{"compound": "NiPd4ZnGa2", "space_group": "P4/mmm, No. 123", "method": "DFT (r2SCAN)", "ħω_p [eV]": 5.57, "rms Fermi velocity ⟨v_F²⟩^(1/2) [×10⁵ m/s]": 6.30, "λ × ρ0 [×10⁻¹⁶ Ω m²]": 10.5, "minimum plasma energy ħω_p [eV]": 4.56, "maximum plasma energy ħω_p [eV]": 6.01, "ρλ product along the best axis [×10⁻¹⁶ Ω m²]": 8.86}
{"compound": "YScZn2Sn2", "space_group": "P63/mmc", "system": "119Sn Mössbauer spectrum", "method": "DFT (r2SCAN)", "δIS (Sn, rel. to CaSnO3 or SnO2) [mm/s]": 1.71, "quadrupole splitting (QS) at the Sn site [mm/s]": 0.14, "electric field gradient (EFG) Vzz at tin nuclei [×10²¹ V/m²]": -1.70, "EFG asymmetry (Sn)": 0.00}
{"compound": "C7H8N2O2", "space_group": "P-1", "method": "r2SCAN+rVV10", "calculated band gap [eV]": 2.57}
{"compound": "β-As2Te3", "space_group": "R-3m", "method": "r2SCAN+rVV10", "me* [m_0]": 0.08, "measured": "As2Te3 (C2/m): electron mass = 0.36 m_e (300 K)"}
{"compound": "TbBS3", "space_group": "Pna21, No. 33", "method": "DFT (r2SCAN)", "electron DOS mass mde [m_0]": 7.6, "300 K effective density of conduction-band states NC [per cm³]": 5.2e+20, "gap to the next-higher conduction band [eV]": 0.00, "effective mass of a hole (m*h) [m_0]": 2.3, "hole density-of-states effective mass [m_0]": 6.9, "effective density of states in the valence band at 300 K [per cm³]": 4.5e+20}
{"compound": "K2CuAsCl6", "space_group": "C2, No. 5", "method": "r2SCAN+rVV10", "mean atoms-in-molecules (AIM) charge on K [e]": 0.88, "mean atoms-in-molecules (AIM) charge on Cu [e]": 0.71, "mean atoms-in-molecules (AIM) charge on As [e]": 1.30, "mean atoms-in-molecules (AIM) charge on Cl [e]": -0.63}
{"compound": "Rb6Sn3Cl14", "space_group": "P3", "system": "119Sn Mössbauer spectrum", "method": "r2SCAN+rVV10", "mean IS (vs. CaSnO3 or SnO2) [mm/s]": 2.80}
{"compound": "Y2Pd12Ga7", "space_group": "P-3, No. 147", "method": "DFT (r2SCAN)", "4p orbital population per Ga atom (occupied states)": 2.1, "normalized first moment of the occupied Ga 4p projected density of states about EF [eV]": -3.42}
{"compound": "La8Ag2Ga", "space_group": "C2/m, No. 12", "method": "DFT (r2SCAN)", "formation energy from the elements [eV per atom]": -0.22}
{"compound": "C2H3O3PPb", "space_group": "R-3, No. 148", "method": "r2SCAN+rVV10", "hull distance [meV atom⁻¹]": 142, "E_coh [eV per atom]": 4.75, "density ρ [g/cc]": 4.07, "formation energy per atom including spin-orbit coupling [eV per atom]": -0.951}
{"compound": "Pd5Bi", "space_group": "C2/m", "method": "DFT (r2SCAN)", "ħω_p [eV]": 3.86, "rms Fermi velocity ⟨v_F²⟩^(1/2) [×10⁵ m/s]": 4.66, "λ × ρ0 [×10⁻¹⁶ Ω m²]": 16.3, "minimum plasma energy ħω_p [eV]": 3.44, "maximum plasma energy ħω_p [eV]": 4.05, "ρλ product along the best axis [×10⁻¹⁶ Ω m²]": 14.7}
{"compound": "Mn3FeO8", "space_group": "P63mc, No. 186", "method": "r2SCAN+U", "me* [m_0]": 8.70}